Simulation summary

[DFT-PBEsol] ordered Cd₀.₆Zn₀.₄S₀.₆Se₀.₄ (space group R3m), (112̄0) face, 4.1 Å slab: surface energy = 0.34 J/m2
[non-SCC DFTB (tight binding)] silica (space group I4₁/amd), (100) face, 7.0 Å slab: surface energy = 0.81 J/m2 [experiment: SiO2 (phase not stated): mean surface energy 0.3 J/m²]
[DFT-PBEsol] TaZr₂C₂N (space group I4/mmm), (001) face, 13.7 Å slab: surface energy = 1.86 J/m2
[DFT-PBEsol] platinum nickel silicide (PtNiSi₂) (space group Pmn2₁), (010) face, 10.8 Å slab (remark: doubtful: it includes the strain energy of another functional's geometry): surface energy = 2.04 J/m2
[DFT (LDA)] ordered Cd₀.₄Hg₀.₂Zn₀.₄S (space group R3m), (112̄0) face, 4.0 Å slab (remark: doubtful: it includes the strain energy of another functional's geometry): surface energy = 0.39 J/m2
[DFT-PBE] lithium aluminate (space group P4₁2₁2), (001) face, 4.7 Å slab (remark: doubtful: it includes the strain energy of another functional's geometry): surface energy = 1.59 J/m2
[LAK] anatase-type tin dioxide, (001) face, 5.2 Å slab (remark: doubtful: it includes the strain energy of another functional's geometry): surface energy = 1.73 J/m2
[DFT (LDA)] ordered Ga₀.₂₅Al₀.₇₅As (space group R3m), (112̄0) face, 6.0 Å slab: surface energy = 0.92 J/m2
[TPSS] MgZn2Se3 (space group Imm2), (010) surface, 6.1 Å film (remark: doubtful: it includes the strain energy of another functional's geometry): surface energy = 0.33 J/m2
[DFT-PBEsol] Mg₂AsI (space group P3m1), (112̄0) face, 4.1 Å slab: surface energy = 0.40 J/m2
[DFT-PBEsol] beryllium iron cobalt silicide (BeFeCoSi) (space group F4̄3m), (110) face, 7.5 Å slab (remark: doubtful): surface energy = 2.94 J/m2
[DFT-PBEsol] karrooite (MgTi2O5) (space group Cmcm), (001) surface, 15.2 Å film (remark: doubtful: it includes the strain energy of another functional's geometry): surface energy = 1.29 J/m2
[DFT-PBEsol] Si3Ge2C3 (space group Fmm2), (110) surface, 9.5 Å film: surface energy = 1.74 J/m2
[DFT-PBE] Ge₂Si₃C₃Sn₂ (space group R3m), (112̄0) face, 5.4 Å slab: surface energy = 0.83 J/m2
[rVV10] titanium niobium nitride (Ti₂NbN₃) (space group I4/mmm), (001) face, 6.4 Å slab (remark: doubtful: it includes the strain energy of another functional's geometry): surface energy = 1.64 J/m2
[rev-vdW-DF2] platinum palladium silicide (PtPdSi₂) (space group Pmn2₁), (100) face, 7.1 Å slab: surface energy = 1.69 J/m2